cadmium telluride (CdTe), chlorine-vacancy pair (Cl_Te–Va_Cd), charge -1, C3v symmetry, atom: the defect's Cl, with 3 Cd as neighbours | DFT (r2SCAN) | single-atom (Einstein) wavenumber (stiffest axis, with all other atoms held) 135 cm-1 | single-atom (Einstein) wavenumber (middle axis, with all other atoms held) 135 cm-1 | single-atom (Einstein) wavenumber (softest axis, with all other atoms held) 93 cm-1 | single-atom (Einstein) wavenumber (stiffest axis, with all other atoms held, 64-site cell, one k-point) 136 cm-1
Si, arsenic-sulfur pair (As_Si–S_Si), charge +1, C3v symmetry, atom: the defect's S, with 3 Si as neighbours | PBEsol at r2SCAN's lattice | single-atom (Einstein) wavenumber (stiffest axis, with all other atoms held, 64-site cell, one k-point) 308 cm-1
Ge, antimony-silicon pair (Sb_Ge–Si_Ge), at the measured lattice, charge +1, C3v symmetry, atom: the defect's Si, with 3 Ge and 1 Sb as neighbours | DFT (r2SCAN) | single-atom (Einstein) wavenumber (stiffest axis, with all other atoms held) 354 cm-1 | single-atom (Einstein) wavenumber (middle axis, with all other atoms held) 354 cm-1 | single-atom (Einstein) wavenumber (softest axis, with all other atoms held) 331 cm-1
β-Ga2O3 (C2/m), phosphorus-on-oxygen substitution, charge +1, at a 3-fold site of O, Cs symmetry, atom: the defect's P, with 1 O and 3 Ga as neighbours | HSE06 at r2SCAN's lattice | single-atom (Einstein) wavenumber (stiffest axis, with all other atoms held) 484 cm-1
3C-SiC, phosphorus-vacancy pair (P_Si–Va_Si), 3C polytype, charge 0, Cs symmetry, atom: the defect's P, with 4 C as neighbours | RPBE at r2SCAN's lattice (remark: the ground state's spin is unsure) | single-atom (Einstein) wavenumber (stiffest axis, with all other atoms held) 525 cm-1
alpha-quartz SiO2 (P3221), S on O's site, charge 0, C1 symmetry, atom: the defect's S, with 2 Si as neighbours | DFT (r2SCAN) | single-atom (Einstein) wavenumber (stiffest axis, with all other atoms held) 487 cm-1 | single-atom (Einstein) wavenumber (middle axis, with all other atoms held) 377 cm-1 | single-atom (Einstein) wavenumber (softest axis, with all other atoms held) 161 cm-1
gallium nitride (GaN), boron-beryllium pair (B_Ga–Be_i), charge 0, C1 but nearly Cs symmetry, atom: the defect's B, with 3 N and 1 Be as neighbours | DFT (r2SCAN) | single-atom (Einstein) wavenumber (stiffest axis, with all other atoms held) 974 cm-1 | single-atom (Einstein) wavenumber (middle axis, with all other atoms held) 830 cm-1 | single-atom (Einstein) wavenumber (softest axis, with all other atoms held) 628 cm-1
BN (F-43m), Be on B's site next to Si on B's site, charge 0, Cs symmetry, atom: the defect's Si, with 4 N as neighbours | DFT (r2SCAN) | single-atom (Einstein) wavenumber (stiffest axis, with all other atoms held) 722 cm-1 | single-atom (Einstein) wavenumber (middle axis, with all other atoms held) 682 cm-1 | single-atom (Einstein) wavenumber (softest axis, with all other atoms held) 664 cm-1
sapphire (Al2O3), silicon-vacancy pair (Si_Al–Va_Al), charge +1, C3 symmetry, atom: the defect's Si, with 6 O as neighbours | DFT (r2SCAN) (remark: the ground state's spin is unsure) | single-atom (Einstein) wavenumber (stiffest axis, with all other atoms held) 503 cm-1 | single-atom (Einstein) wavenumber (middle axis, with all other atoms held) 492 cm-1 | single-atom (Einstein) wavenumber (softest axis, with all other atoms held) 461 cm-1
hexagonal La2O3, yttrium-hydrogen pair (Y_La–H_i), charge +1, C1 symmetry, atom: the defect's H, with 1 O, 1 Y and 2 La as neighbours | DFT (r2SCAN) | single-atom (Einstein) wavenumber (stiffest axis, with all other atoms held) 3275 cm-1 | single-atom (Einstein) wavenumber (middle axis, with all other atoms held) 1135 cm-1 | single-atom (Einstein) wavenumber (softest axis, with all other atoms held) 640 cm-1
HfZrO4 (Pc), interstitial O next to interstitial O, polar orthorhombic phase, Hf and Zr in alternate (001) planes, charge +2, at a 3-fold site of O, C1 symmetry, atom: the O with the 3rd shortest nearest-neighbour distance of the defect's 3, with 1 O, 2 Hf and 1 Zr as neighbours | DFT (r2SCAN) (remark: the structure may be metastable in r2SCAN) | single-atom (Einstein) wavenumber (stiffest axis, with all other atoms held) 694 cm-1 | single-atom (Einstein) wavenumber (middle axis, with all other atoms held) 578 cm-1 | single-atom (Einstein) wavenumber (softest axis, with all other atoms held) 358 cm-1
HfO2 (Pca21), N on O's site next to N on O's site, charge +3, at a 3-fold site of O and a 4-fold site of O, C1 symmetry, atom: one of the defect's two N, with 1 N and 3 Hf as neighbours | DFT (r2SCAN) | single-atom (Einstein) wavenumber (stiffest axis, with all other atoms held) 1403 cm-1 | single-atom (Einstein) wavenumber (middle axis, with all other atoms held) 322 cm-1 | single-atom (Einstein) wavenumber (softest axis, with all other atoms held) 257 cm-1